When the reaction Si-H* + AlMe2Cl → Si-AlMeCl* + CH4 (ligand exchange on a hydrogen-ended surface) on H-terminated Si(100)-(2×1) with one H per dimer atom (cell area 1.18 nm²) is calculated with HSE06-D3(BJ)//r²SCAN+rVV10 with a CCSD(T) cluster correction (remark: not checked against measurements), the reactant adsorption energy (negative if bound) is -0.64 eV, the E_rxn (non-interacting reactants to non-interacting products) is -0.69 eV, the relative energy of the adsorbed product state before desorption (separated reactants = 0) is -0.88 eV and the energy change on desorption of the product molecule (adsorbed → gas) is 0.18 eV.